First-principles data

r²SCAN+rVV10 with independent particles and HSE06's gap, at long wavelengths predicts that rubidium zirconium sulfide (Rb2ZrS3) [Cmcm, orthorhombic] (gap: HSE06, wavelength: 589, thickness: 500) has an independent-particle refractive index in the long-wavelength limit of 2.10 and a long-wavelength birefringence in the independent-particle approximation of 0.136.